tetragonal NiBi<sub>2</sub>O<sub>6</sub> (P4<sub>2</sub>/mnm)
functional: PBEsol
volume per atom: 12.5 A^3/atom

tetragonal ThNCl (P4/nmm)
functional: r2SCAN
volume per atom: 19.5 A^3/atom